Calculated properties

| Formula | Space group | Theory | Field gradient Vzz (Sc) [×10²¹ V/m²] | Field gradient's asymmetry (Sc) | Quadrupole coupling size (Sc) [MHz] | Highest NQR line (Sc) [MHz] |
|---|---|---|---|---|---|---|
| Sc2Zn3Ge3 | Pmmm | DFT (r2SCAN) | -0.15 | 0.99 | 0.782 | 0.150 |